Simulation summary

According to DFT (PBE), the La-Fe-Ni-In compound LaFe$_{4}$Ni$_{5}$In$_{2}$ in P4/mbm has a mean atomic volume of 15 Å3/atom. According to HSE06@PBE, Pb$_{2}$SnS$_{4}$ (lead tin sulfide) in Ama2 has a calculated E$_{g}$^dir of 2.550 eV. At the PET-OMAD-S (machine-learned potential) level, the Ca-Zn compound CaZn$_{5}$ in P6/mmm shows a heat of formation of -0.2 eV per atom. In experiments on it, the formation enthalpy is -138.1 kJ/mol (ξ). At the HSE06@PBE level, ordered ZnSe$_{0.5}$Te$_{0.5}$ in P3m1 (uniaxially strained by +1% along [0001]) shows a calculated energy band gap of 1.2 eV. In experiments on unstrained ZnSe0.5Te0.5 (alloy, F-43m), the band gap is 2.12 eV. According to PBE+D3(BJ), Ag$_{2}$PNS$_{4}$ in Cm (+1.6% equibiaxial strain in (001), other strain components zero) has a calculated energy band gap of 0.0 eV. According to DFT (PBE), HfTiNbN3 in P3m1 (-0.8% biaxial strain in the (0001) plane) has an a-axis lattice constant of 3.099 Å, a lattice constant c of 7.665 Å, a crystal density of 9.409 g/cm3, a mean NN distance of 2.178 Å, a shortest N nearest-neighbour distance of 2.120 Å and a longest N–X distance (X = first-shell neighbor) of 2.236 Å. According to PET-OMat-S (machine-learned potential), Sr$_{2}$ZrSnO$_{6}$ (strontium zirconium tin oxide) in I4/m (+1% (110) biaxial strain) has a mean atomic volume of 14 Å3/atom. At the DFT (PBE) level, ordered Hg$_{0.5}$Zn$_{0.5}$Se in R$\bar{3}$m (lattice parameters set to PbZnSe$_{2}$ values) shows a DOS near E$_{F}$ (about ±0.2 eV) of 0.490 states/eV per atom and a mean carrier speed at the Fermi energy of 4.108 10⁵ m/s. According to DFT (LDA), MgHgSbBr in R3m has a mean atomic volume of 32 Å3/atom. According to PBE+D3, Sr2HgGa2O6 in R-3m (on the lattice of Ba2HgGa2O6) has a m$_{e}$* of 0.21 m0. At the r²SCAN+rVV10 level, ordered Sn$_{0.25}$Ge$_{0.5}$Si$_{0.25}$O$_{2}$ in Cmm2 shows a heat of formation of -2.1 eV per atom. According to DFT (PBE), PrTiO$_{2}$S in P4/mmm (remark: not the ground state) has a magnetization M of 0.5 μB/atom. According to PET-MAD-S 1.6 (machine-learned potential), SrCa$_{2}$F$_{6}$ (strontium calcium fluoride) in I4/mmm (+2% (001) biaxial strain) has an energy difference ΔE with respect to the unstrained lattice of 5.851 meV/atom and an average in-plane normal stress (+ tensile, − compressive) of 3.175 GPa. At the r²SCAN+SOC level, Ge$_{2}$BiSb$_{3}$Te$_{8}$ in Pm (-1.6% (001) biaxial strain) (remark: doubtful: the gap is so narrow that the bands may be crossed or inverted) shows a calculated E$_{g}$^dir of 0.091 eV. At the DFT (PBEsol) level, the Mn-Co-Ni compound Mn$_{2}$Co$_{3}$Ni$_{3}$ in P$\bar{4}$m2 shows a DOS near E$_{F}$ (about ±0.2 eV) of 1.439 states/eV per atom, a spin polarization around the Fermi energy of 20.44 % and a maximum local spin moment of 2.718 μ_B. According to DFT (r2SCAN), Ba$_{2}$LaSbO$_{6}$ in R$\bar{3}$ has a calculated energy band gap of 4.8 eV. At the DFT (LDA) level, a sheet of W$_{2}$ReMoO$_{8}$ (tungsten rhenium molybdenum oxide) (biaxial strain ε$_{∥}$ = +1.5%) shows a DOS near E$_{F}$ (about ±0.2 eV) of 0.253 states/eV per atom. According to DFT (PBE), Hf3N2 in R3m (-1.6% biaxial strain in the (10-10) plane) has a mean atomic volume of 14 Å3/atom. According to RPBE, GaInAsN in P3m1 has a mean atomic volume of 20 Å3/atom. At the DFT (PBE) level, Ti$_{2}$NbVO$_{8}$ (titanium niobium vanadium oxide) in C2/m shows a magnetization M of 0.2 μB/atom. At the PBE+D3(BJ) level, ordered In$_{0.5}$Ga$_{0.5}$S$_{0.25}$Se$_{0.75}$ in P3m1 (uniaxially strained by -1% along [11$\bar{2}$0]) shows a lowest zone-centre optic mode frequency (negative when imaginary) of 17.84 cm-1. According to DFT (PBEsol), PbCdSn2S4 in C2/m (-0.75% biaxial strain in the (100) plane) has a calculated E$_{g}$^dir of 0.592 eV. At the DFT (PBEsol) level, ordered Zr$_{0.25}$Ti$_{0.75}$O$_{2}$ in Pm shows a mean atomic volume of 17 Å3/atom. At the PBE+D3(BJ) level, SnGeSe4 in C2/m (C2/m order) shows an a-axis lattice constant of 13.45 Å, a b-axis length of 3.734 Å, a lattice constant c of 6.473 Å, a crystal density of 5.881 g/cm3 and a mean NN distance of 2.613 Å.